DFT results

In on Ta's site in amorphous TaC, mean over sites / PBEsol on r²SCAN geometries (remark: not checked against measurements; a learned potential made the glass; some hops differ from the host atom's; sites were chosen for an easy hop of the host's atom) / binding energy of the solute–V_Ta pair at neighbouring sites (positive = bound) 0.70 eV